When TiPtSi2 in Cmcm is calculated with vdW-DF2, the density of states within about 0.4 eV of the Fermi energy is 0.364 states/eV per atom.

When TaPtSe4 in P-3m1 (superlattice period 1 + 1) is calculated with HSE06+D3(BJ), the density of states within about 0.4 eV of the Fermi energy is 0.245 states/eV per atom.